{"compound": "Si(100)-(2×1), with one Cl on each dimer atom", "system": "etch step (*Ge)2SiCl2 + Cl2(g) → (*Ge)SiCl3 + *GeCl (Cl2 breaking the Si-Ge back bond; once the site has reacted with 1 Cl2; Ge in place of two of the site's Si neighbours), 1.18 nm² cell", "method": "rev-vdW-DF2//r²SCAN+rVV10", "remark": "not checked against measurements; includes the strain of a crowded layer", "adsorption energy before reaction (negative if bound) [eV]": -0.15, "reaction energy (from the separated reactants to the product) [eV]": -2.36}
{"compound": "OH-terminated α-cristobalite SiO2(101), 4.9 single SiOH/nm²", "system": "reaction O-Hf(NEtMe)3* + MeOH → O-Hf(NEtMe)2(OMe)* + HNEtMe (co-reactant's ligand exchange; following O-H* + Hf(NEtMe)4 → O-Hf(NEtMe)3* + HNEtMe; the grafted Hf is bonded to one O and one OH of the surface), 1.63 nm² simulation cell", "method": "ωB97M-V//r²SCAN+rVV10", "remark": "not checked against measurements", "adsorption energy before reaction (negative if bound) [eV]": -0.85, "reaction energy (from the separated reactants to the separated products) [eV]": -0.28, "reaction energy (from the separated reactants to the separated products, at the best site found) [eV]": -0.73, "reaction energy (from the separated reactants to the adsorbed products, before desorption) [eV]": -1.01, "desorption energy of the gaseous product [eV]": 0.74}
{"compound": "Cl/Si0.5Ge0.5(100)-(2×1) at a coverage of one Cl on each dimer atom", "system": "etch step (*Ge)(*Si)(*SiCl)GeCl + HCl(g) → (*Si)(*SiCl)GeCl2 + *GeH (HCl breaking the Ge-Ge back bond), at the Ge that starts bonded to Cl at 2.16, Si at 2.40, Si at 2.47 and Ge at 2.44 Å, whose 2.44 Å bond breaks, 1.22 nm² cell", "method": "rev-vdW-DF2//r²SCAN+rVV10", "remark": "not checked against measurements; one random arrangement of the alloy", "adsorption energy before reaction (negative if bound) [eV]": -0.15, "reaction energy (from the separated reactants to the product) [eV]": 0.54}
{"compound": "hydrogen-covered Si(001)-(2×1) surface, apart from the reaction site, with one carbon atom in the nearest equivalent top-layer site that has no bond to the reaction site", "system": "reaction Si2H6(g) → SiH3* + SiH3* (dissociative adsorption) at the two atoms of one dimer (bare Si and bare Si), 2.36 nm² simulation cell", "method": "HSE06-D3(BJ)//r²SCAN+rVV10 with a ωB97M-V cluster correction", "remark": "not checked against measurements", "adsorption energy before reaction (negative if bound) [eV]": -0.53, "reaction energy (from the separated reactants to the product) [eV]": -2.75}
{"compound": "fluorinated α-Al2O3(0001), with 15.3 F per nm²", "system": "ligand transfer F* + Si(CH3)4 → CH3* + SiF(CH3)3, which hands CH3 to a top Al atom (originally bonded to 3 O and 3 F), 1.37 nm² cell", "method": "HSE06-D3(BJ)//r²SCAN+rVV10", "remark": "not checked against measurements", "adsorption energy before reaction (negative if bound) [eV]": -0.37, "reaction energy (from the separated reactants to the separated products, in the surface's lowest form found) [eV]": 1.24}
{"compound": "β-Ga2O3(010) slab with a fluorinated surface holding 11.6 F per nm²", "system": "ligand transfer F* + GeCl4 → Cl* + GeFCl3, which hands Cl to a top Ga atom (originally bonded to 3 F and 2 O), in-plane supercell area: 1.37 nm2", "method": "r²SCAN+rVV10", "remark": "not checked against measurements; the surface is metastable, as it has a lower form", "adsorption energy before reaction (negative if bound) [eV]": -0.89, "reaction energy (from the separated reactants to the adsorbed products, before desorption) [eV]": -0.60}